Simulation summary

Q: What does GW (G₀W₀@PBE) give for Sc<sub>3</sub>InN<sub>4</sub> in #187 (+2.25% shear strain between [11-20] and [0001])?
A: The computed lowest direct bandgap is 1.795 eV.

Q: What does DFT (PBEsol) give for Pd3Ag3Sn2 in Pmm2?
A: The density of states within about 0.2 eV of the Fermi energy is 0.381 states/eV per atom.

Task: estimate the DFT (PBEsol) result for ScInBN<sub>3</sub> in #8.
Answer: volume 11.3 Å³ per atom

Task: estimate the DFT (PBE) result for TaBi<sub>2</sub>SbO<sub>8</sub> in #8 (+0.75% biaxial strain in the (010) plane).
Answer: computed E<sub>gap</sub> 2.74 eV